{"compound": "SnF₄(001) surface", "system": "reaction Sn* + 4 F* + 4 C2H6(g) → Sn vacancy + Sn(C2H5)4(g) + 4 HF(g) at a top Sn atom (originally bonded to 6 F), 1.65 nm² cell", "method": "HSE06-D3(BJ)//r²SCAN+rVV10", "remark": "r2SCAN+rVV10 missed its lab check on which materials etch", "ΔE_rxn per atom removed (overall reaction) [eV]": 6.93}
{"compound": "zinc-blende-type AlN alloyed with Zn and Ge at cation fractions of 4.17% and 4.17%, respectively", "system": "stress-free, one quasi-random Al44Zn2Ge2N48 cell", "method": "GGA-PBEsol", "remark": "not checked against measurements", "a-axis length [angstrom]": 4.387}
{"compound": "monoclinic ZrO₂", "space_group": "P2₁/c", "system": "Si(Zr)-Ge(Zr), charge -1, spin 1/2, about C1 symmetry, nucleus: Si with 4 O at 1.65 to 1.71 Å, part of the defect, 3.95 Å from the atom with the most spin", "method": "r²SCAN on HSE06 geometries", "remark": "this charge is never the stable one; the isotropic part lacks core polarization", "A_iso(²⁹Si) [MHz]": -3.06, "anisotropic part b of the silicon-29 hyperfine interaction (where A∥ = a + 2b) [MHz]": 0.23}
{"compound": "cubic ordered Mg₀.₂₅Zn₀.₇₅Se", "space_group": "P-43m", "system": "Ag(Zn) defect, an ordered alloy", "method": "HSE", "ZPL of the conduction-band-to-defect transition (initial charge state 0) [eV]": 2.10, "Franck-Condon shift dFC for capture of an electron by a center of charge 0 [eV]": 0.25, "mean phonon energy Eph for capture of an electron by the 0 charge state [meV]": 25, "lower limit on the Huang–Rhys factor for electron capture by a center of charge 0": 10.0, "classical electron capture barrier for charge state 0 [eV]": 3.47, "vertical emission energy for radiative electron capture by the 0 state [eV]": 1.85}
{"compound": "heavily doped InSb (F-43m) with 3.12% substitution of In by Ca ([Ca] = 4.5×10²⁰ cm⁻³)", "system": "periodic array of neutral dopants, at the undoped r2SCAN+rVV10 lattice, no spin-orbit coupling", "method": "TASK on r²SCAN geometries", "remark": "the same calculation in HSE06 missed its lab check", "calculated Δ(EC − EV) of the pristine host with the same density p of jellium-compensated holes [eV]": 0.003, "increase in the optical gap ΔEg,opt (undoped host, equal hole density in jellium) [eV]": 0.410, "conductivity effective mass of the undoped host with an equal hole concentration in jellium [m₀]": 0.364, "unscreened intraband plasma energy ħω_p of the undoped host cell charged with an equal number of holes in jellium [eV]": 1.31}
{"compound": "clean Rh(111)", "system": "band of the rock of CH3 bonded to In (the highest in wavenumber of 3 such; one mode per cell) at the reacting site after the step InMe3 → InMe2* + Me*, 1.0 nm² cell", "method": "r²SCAN+rVV10", "remark": "such values missed their lab check in r2SCAN+rVV10; the product may have lower forms", "vibrational frequency in the harmonic approximation [cm⁻¹]": 708, "harmonic wavenumber after deuteration (H → D) [cm⁻¹]": 536}
{"compound": "amorphous SiO2 with 4.1 OH per nm²", "system": "band of the rock of CH3 bonded to Si (the highest in wavenumber of 3 such; 2 modes per cell) at the reacting site after the step O-H* + SiMe3(NEt2) → O-SiMe2(NEt2)* + CH4, 1.5 nm² cell", "method": "GGA-PBEsol", "remark": "such values missed their lab check in r2SCAN+rVV10; one small patch, and a learned potential made the glass; the product may have lower forms", "intensity-weighted band centre (harmonic) [cm⁻¹]": 804}
{"compound": "reaction dmap* → CH3CHCH2N(CH3)CH3* + O* on Al-terminated Ni2Al3(10-11)", "system": "dmap: 1-dimethylamino-2-propoxide", "method": "harmonic transition-state theory on r²SCAN+rVV10//rev-vdW-DF2", "remark": "the same calculation in rev-vdW-DF2 missed its lab check on barriers", "log10 of the forward rate constant in s⁻¹ at 200 °C": 1.0, "log10 of the forward rate constant in s⁻¹ at 300 °C": 3.2, "log10 of the forward rate constant in s⁻¹ at 400 °C": 4.8, "log10 of the backward rate constant in site⁻¹ s⁻¹ at 300 °C and unit coverages": -12.2}
{"compound": "cubic Dy₂O₃", "system": "Coᵢ defect", "method": "r²SCAN", "remark": "a lower state may be missing; 4f moments left out", "local magnetic moment on the Co atom in charge state +2, within its PAW sphere [μ_B]": 2.50, "local magnetic moment on the Co atom in charge state +1, within its PAW sphere [μ_B]": 1.89}
{"compound": "bare β-Ga₂O₃(010)", "system": "ordered monolayer of the sulfonic acid C10H5F17O3S (R-SO3H → RSO3* + H*, R = 1H,1H,2H,2H-perfluorodecyl, H* on a surface anion), 1.46 molecules per nm², 1 per cell", "method": "rev-vdW-DF2", "remark": "this kind of calculation missed its lab check", "monolayer height, measured from the uncoated surface's highest atom to the molecules' highest atom with H omitted [angstrom]": 8.1}
{"compound": "reaction Cu(P(CH3)3)(Cp)* → Cu(P(CH3)3)* + (Cp)* on Al-terminated θ-CuAl2(001) precovered with 6.0 C2H5 per nm²", "system": "1.83 nm² cell", "method": "optB88-vdW//rev-vdW-DF2", "remark": "the same calculation in rev-vdW-DF2 missed its lab check on clean surfaces' barriers; the saddle has no imaginary mode on a rigid slab; the surface itself rearranges; the layer rearranges into a higher form than its reference, and a lower one may exist; the search may have missed a lower arrangement of the layer; getting through the layer probably has a higher barrier", "transition-state energy relative to the gas-phase reactant [eV]": 1.31}
{"compound": "Ru(0001) surface with a monolayer of hydrogen adsorbed at fcc hollow sites", "system": "surface Ru atom (bonded to 2 H and 9 Ru, and to Si of the adsorbate; level with the adsorbate-free surface's top heavy atom) beside intact adsorbed SiH3, coverage 0.99 per nm²", "method": "r²SCAN ΔSCF on r²SCAN+rVV10 geometries", "remark": "its lab check passed, but had no case like this; a bond of the surface opens", "Ru 3d5/2 binding energy (referenced to the Fermi level, calibrated to one measured line) [eV]": 279.69, "Ru 3d5/2 relative binding energy (substrate line set to zero) [eV]": -0.31, "initial-state contribution to the substrate-referenced ruthenium 3d5/2 binding-energy shift [eV]": -0.22, "relaxation contribution to the Ru 3d5/2 chemical shift with respect to the substrate peak [eV]": -0.09}
{"compound": "La on the Si site near the interface of Si₄O₅N₂ on Si(001)", "system": "1.5 Å into the amorphous Si4O5N2 from interface 2, at a site bonded to 1 N + 3 O", "method": "HSE", "remark": "one site in one model; shallow levels aren't counted", "stable defect charge at EF − EV = 0, with EV that of Si [e]": 0.00, "equilibrium charge state at EF = EC in Si [e]": -1}
{"compound": "interface-adjacent O interstitial in the SiO₂/GaN(1-100) heterostructure", "system": "0.5 Å into the amorphous SiO2 from interface 1, bonded to 2 Si at charge 0, bonded to 2 Si at charge -2", "method": "HISS", "remark": "one site in one model; the defect moves or rebonds away from this site; not converged with the cell's size; the same calculation in HSE06 missed its lab check", "U_eff (q = -1) [eV]": -1.04}
{"compound": "layered hexagonal (held flat) GaN with Be on 25% of the cation sites and Hf on 25% of the cation sites", "system": "stress-free, one quasi-random Ga24Be12Hf12N48 cell", "method": "DFT-LDA", "remark": "not checked against measurements", "E − Ewz [meV per formula unit]": 213.4}
{"compound": "Ge-Ge bond-breaking attack of OH⁻(aq) on the Ge(GeH₃)(OH)₂-GeH₃ cluster model of germanium", "system": "no further explicit waters, etchant at 1 mol/L, associative path", "method": "PBE0-D3(BJ)/SMD//B3LYP-D4", "remark": "this method missed its lab check; with so few waters the barrier may be far off; ωB97M-V's barriers for Ge and SiGe are far above those from measured etch rates", "Gibbs free energy barrier at 25 °C (largest rise from the reactants or any preceding minimum) [kJ mol⁻¹]": 52.0, "per-bond log10 TST rate (rate in s⁻¹) for 1 M etchant at T = 25 °C": 3.7}